the reaction Si3H8* → SiH3SiH2SiH2* + H* on Si-terminated HfSi(210) (axes b < c < a) by rev-vdW-DF2 => silicon-hydrogen distance in the activated complex (bond being broken) 2.60 Å, abs(ν_imag) at the TS, rigid slab 395 cm⁻¹, net Bader charge on the adsorbate in the activated complex -1.45 e, ΔZPE‡ (forward) -0.06 eV
SiH2I2* → SiHI2* + H* on Ni/Si-terminated NiSi(111) with 1.9 acac per nm², 1.54 nm² cell, acac: acetylacetonate by rev-vdW-DF2 (remark: a lower path may have been missed; the saddle is mainly another motion than the bond's breaking) => silicon-hydrogen distance in the activated complex (bond being broken) 1.50 Å, abs(ν_imag) at the TS, rigid slab 21 cm⁻¹, net Bader charge on the adsorbate in the activated complex -0.09 e, ΔZPE‡ (forward) -0.04 eV
surface reaction SiH2Cl2(ads) → SiHCl2(ads) + H(ads) on ScSi(010) with mixed Sc/Si termination (c < a < b) by rev-vdW-DF2 (remark: a much lower path may exist; it probably has a faster way to split; DFT didn't follow the whole path; a reactant or product has no intact minimum) => silicon-hydrogen distance in the activated complex (bond being broken) 1.49 Å, abs(ν_imag) at the TS, rigid slab 159 cm⁻¹, net Bader charge on the adsorbate in the activated complex -0.39 e, ΔZPE‡ (forward) -0.01 eV
elementary step SiH4* → SiH3* + H* on the Si termination of tetragonal MoSi2(112) at 6.5 nm⁻² I precoverage, in-plane cell area 1.24 nm² by rev-vdW-DF2 (remark: the layer has a lower arrangement that the search missed; the surface itself rearranges) => silicon-hydrogen distance in the activated complex (bond being broken) 1.65 Å, abs(ν_imag) at the TS, rigid slab 132 cm⁻¹, net Bader charge on the adsorbate in the activated complex -0.10 e, ΔZPE‡ (forward) -0.02 eV